First-principles data

1. the aqueous cleavage of the Si-N bond of SiF2-NH in the ring SiF2NH(SiH2NH)3 (a cluster model of silicon nitride) by water (helped by H3PO4), 3 further explicit waters, etchant at 1 mol/L, associative path: r2SCAN-D4/SMD//B3LYP-D4 (remark: this method missed its lab check) free energy of the seventh intermediate, an adduct, with respect to the isolated reactants at 25 °C 2.7 kJ/mol, Gibbs energy of the eighth transition state relative to the separated reactants (H transfer, 25 °C) 1.2 kJ/mol, Gibbs energy of the eighth intermediate relative to the separated reactants (adduct, 25 °C) -6.9 kJ/mol, Gibbs energy of the ninth transition state relative to the separated reactants (Si-N breaks, 25 °C) 13.3 kJ/mol, ΔG of the product complex vs. separated reactants (25 °C) -43.3 kJ/mol